Calculated properties

| Formula | Symmetry | Functional | Result |
|---|---|---|---|
| 1:2 ordered perovskite barium calcium tantalate | - | DFT (r2SCAN) | electron density of states mass 0.89 m_e; effective density of conduction states at 300 K 2.1e+19 per cm³; distance to the next conduction band 0.08 eV; hole mass 2.4 m_e; hole density of states mass 7.1 m_e; effective density of valence states at 300 K 4.7e+20 per cm³ |
| rhombohedral SnInRh3S2 | No. 166 | DFT (r2SCAN) | electron density of states mass 4.7 m_e; effective density of conduction states at 300 K 2.6e+20 per cm³; distance to the next conduction band 0.25 eV; hole mass 0.29 m_e; hole density of states mass 0.43 m_e; effective density of valence states at 300 K 7e+18 per cm³ |
| Sr2Ag2AsP | P-6m2 | DFT (r2SCAN) | electron density of states mass 0.072 m_e; effective density of conduction states at 300 K 4.8e+17 per cm³; distance to the next conduction band 0.54 eV; hole mass 0.19 m_e; hole density of states mass 0.38 m_e; effective density of valence states at 300 K 5.9e+18 per cm³ |
| orthorhombic Zr2Ca2BaO7 | No. 44 | DFT (r2SCAN) | electron density of states mass 0.91 m_e; effective density of conduction states at 300 K 2.2e+19 per cm³; distance to the next conduction band 0.12 eV; hole mass 1.9 m_e; hole density of states mass 4.0 m_e; effective density of valence states at 300 K 2e+20 per cm³ |
| monoclinic WTaCa2O6 | No. 11 | r2SCAN+U | electron density of states mass 4.0 m_e; effective density of conduction states at 300 K 2e+20 per cm³; distance to the next conduction band of its spin 0.00 eV; hole mass 3.1 m_e; hole density of states mass 5.3 m_e; effective density of valence states at 300 K 3.1e+20 per cm³ |
| orthorhombic NiCu2TeO6 | No. 24 | r2SCAN+U | electron density of states mass 4.0 m_e; effective density of conduction states at 300 K 2e+20 per cm³; distance to the next conduction band of its spin 0.06 eV; distance to the conduction bottom of the other spin 0.07 eV; hole mass 8.0 m_e; hole density of states mass 5.1 m_e |
| cubic DyKFr2Cl6 | No. 225 | r2SCAN+rVV10 | electron density of states mass 0.40 m_e; effective density of conduction states at 300 K 6.3e+18 per cm³; distance to the next conduction band 0.08 eV; hole mass 3.2 m_e; hole density of states mass 11 m_e; effective density of valence states at 300 K 9.4e+20 per cm³ |
| monoclinic ULa2Tl3Se6 | No. 12 | r2SCAN+rVV10 | electron density of states mass 2.7 m_e; effective density of conduction states at 300 K 1.1e+20 per cm³; distance to the next conduction band of its spin 0.03 eV; hole mass 18 m_e; hole density of states mass 10 m_e; effective density of valence states at 300 K 8.5e+20 per cm³ |
| Rb4UBr7 | C2/m | r2SCAN+U | electron density of states mass 3.6 m_e; effective density of conduction states at 300 K 1.7e+20 per cm³; distance to the next conduction band of its spin 0.17 eV; distance to the conduction bottom of the other spin 0.34 eV; hole mass 10 m_e; hole density of states mass 6.7 m_e |
| rhombohedral TiUNa2O6 | No. 146 | DFT (r2SCAN) | electron density of states mass 26 m_e; effective density of conduction states at 300 K 3.4e+21 per cm³; distance to the next conduction band 0.48 eV; hole mass 4.8 m_e; hole density of states mass 20 m_e; effective density of valence states at 300 K 2.2e+21 per cm³ |
| rhombohedral PuThO4 | No. 166 | DFT (r2SCAN) | electron density of states mass 12 m_e; effective density of conduction states at 300 K 1.1e+21 per cm³; distance to the next conduction band of its spin 0.00 eV; distance to the conduction bottom of the other spin 0.94 eV; hole mass 7.8 m_e; hole density of states mass 9.4 m_e |
| triclinic Ag2Sb2S5 | No. 2 | DFT (r2SCAN) | electron density of states mass 0.35 m_e; effective density of conduction states at 300 K 5.2e+18 per cm³; distance to the next conduction band 0.60 eV; hole mass 0.65 m_e; hole density of states mass 0.83 m_e; effective density of valence states at 300 K 1.9e+19 per cm³ |